DFT results

crystal; system; theory; minimum P-Mo distance [Å]; phosphorus solute charge by Bader partitioning [e]; solute-induced expansion normal to the boundary (relative to the clean boundary) [Å]
P solute at the bcc Mo Σ13 (431)[-111] STGB; Mo-site substitution, solute areal density 0.99 nm⁻²; DFT (r2SCAN); 2.40; -1.14; -0.06